Simulation summary

At the OFR2 level, Pd2Pt2SiGe in P3m1 (superlattice with 1/1 periodicity) (remark: doubtful: it includes the strain energy of another functional's geometry) shows a heat of formation of -0.56 eV atom⁻¹.
According to SCAN, Zr2SiGe3 in Amm2 (remark: doubtful: it includes the strain energy of another functional's geometry) has a heat of formation of -0.38 eV atom⁻¹.
According to PET-OMAD-S (machine-learned potential), Ba2Ca2SeSTe2 in Pm (superlattice with 1/1 periodicity) has a heat of formation of -1.86 eV atom⁻¹.
According to PET-OMat-S (machine-learned potential), intermetallic TiCo2CuAl2 in Amm2 has a heat of formation of -0.43 eV atom⁻¹.
At the BEEF-vdW level, intermetallic Ta3Au in P4/mmm shows a heat of formation of 0.01 eV atom⁻¹.
According to r2SCAN, intermetallic BaAu2AlGa in P21/m (superlattice with 2/2 periodicity) has a heat of formation of -0.65 eV atom⁻¹.
At the HSE06 level, D03 Fe3Ga (remark: doubtful: it includes the strain energy of another functional's geometry) shows a heat of formation of 0.03 eV atom⁻¹.
At the PBEsol level, Cs2Pb2AsP in R3m (1 + 1 superlattice) shows a heat of formation of -0.30 eV atom⁻¹.
At the HSE06 level, UCo2Ni2Sn in Imm2 (1 + 1 superlattice) (remark: doubtful: it includes the strain energy of another functional's geometry) shows a heat of formation of 0.10 eV atom⁻¹.
According to WC, intermetallic MgCoPtIn in P4/mmm (superlattice with 1/1 periodicity) (remark: doubtful: it includes the strain energy of another functional's geometry) has a heat of formation of -0.24 eV atom⁻¹.
According to r2SCAN, CuAgAs2S2 in P21/c (2 + 2 superlattice) has a heat of formation of -0.18 eV atom⁻¹.
According to HSE06, intermetallic TiCuAu in P6/mmm (superlattice with 1/1 periodicity) (remark: doubtful: it includes the strain energy of another functional's geometry) has a heat of formation of -0.12 eV atom⁻¹.
According to AM05, intermetallic TaW2 in Fd-3m (remark: doubtful: it includes the strain energy of another functional's geometry) has a heat of formation of 0.09 eV atom⁻¹.
According to r2SCAN, the cobalt titanium silicide Co2TiSi2 in I4/mmm has a heat of formation of -0.57 eV atom⁻¹.
According to PET-OMat-S (machine-learned potential), Ca4Zn2Al in R-3m has a heat of formation of -0.17 eV atom⁻¹.
At the RPA@PBEsol level, intermetallic Co2Ag in I4/mmm (remark: doubtful: it includes the strain energy of another functional's geometry) shows a heat of formation of 0.25 eV atom⁻¹.